According to r2SCAN, an O atom (bonded to 2 Ga and 1 Zn; 2.73 Å from the defect) (the higher in shift of 2 such) at an O vacancy holding two H (charge 0; as two H on metals; the missing O was bonded to 2 Ga and 2 Zn; nearest metals Ga at 1.9 Å, Zn at 2.3 Å, Zn at 2.7 Å, Zn at 3.0 Å and Ga at 3.0 Å) in a-GaZnO (Ga:Zn = 1:1) (remark: not checked against measurements; a learned potential made the glass; with the core hole its sign may differ) has an initial-state ΔBE(O 1s) vs. the O mean in the defect-free film of 0.26 eV and an O 1s binding energy shift without final-state effects, relative to the same atom in the absence of the defect of 0.31 eV. According to r2SCAN, an O atom (of a hydroxyl; neighbours In at 2.13 Å (which has 5 O), In at 2.19 Å (6 O); H at 0.987 Å; 0.99 Å from the defect) at interstitial H (charge +1; as a hydroxyl; nearest metals In at 2.6 Å, In at 2.6 Å, In at 2.9 Å, Ga at 3.1 Å and In at 3.1 Å) in amorphous InGaZnO4 of low density (5.24 g/cm³) (remark: not checked against measurements; a learned potential made the glass; without the cell's charged background, about 0.2 eV higher per unit of positive charge; with the core hole its sign may differ) has an initial-state ΔBE(O 1s) vs. the O mean in the defect-free film of 0.38 eV and an O 1s binding energy shift without final-state effects, relative to the same atom in the absence of the defect of 0.87 eV.